Simulation summary

Experimentally, Zn3In2O6 (lamellar, wurtzite-type ZnO slabs interspersed with InO3 lamella, R-3m) has a band gap of 2.6 eV.
Task: estimate the HSE06 result for Zn3In2O6 (space group R3m, no. 160).
Answer: calculated minimum direct band gap 2.279 eV

Q: What does LDA give for Zr2AuAg (space group P4/mmm)?
A: The near-Fermi-level density of states (DOS, window half-width ≈ 0.2 eV) is 1.006 states/eV per atom and the mean magnitude of the group velocity on the Fermi surface is 4.829 10⁵ m/s.

Task: estimate the LDA result for ZrSn2Se6 (space group C2/m) (remark: doubtful: it includes the strain energy of another functional's geometry).
Answer: formation energy from the elements -0.62 eV per atom

Task: estimate the PBEsol result for NaLi2AgI4 (space group I-42m, no. 121).
Answer: elastic constant C13 15.79 GPa, elastic constant C33 19.16 GPa, elastic constant C44 5.55 GPa, Poisson's ratio (Hill) 0.403, polycrystalline longitudinal elastic wave velocity v_l 2.365 km s⁻¹ and polycrystalline shear wave velocity 0.955 km s⁻¹